First-principles data

Hf2Ta2TeS3Se4 (Cm); r2SCAN+D3(BJ); mean separation ⟨d⟩ between sulfur and its 3 closest neighbors 2.497 Å; mean separation ⟨d⟩ between tellurium and its 3 closest neighbors 2.821 Å
trigonal AlB7P6As2 (P3m1), B(P)⁰ center (site 1 of 6), calculated in a cell of 48 atoms; r2SCAN; average outward movement of the atoms coordinating the defect site -0.142 Å; maximum change in position of a host atom 0.162 Å
rhombohedral MgLaAu4Zn2 (R-3m), (10-10) facet, 3.9 Å thick; r2SCAN+SOC (remark: doubtful: it includes the strain energy of another functional's geometry); γ_surf 1.02 J/m2
monoclinic SnGeSSe3 (Cm), 2D slab, 1 monolayer; r2SCAN+D3(BJ) (remark: doubtful); E_vac − E_CBM 5.52 eV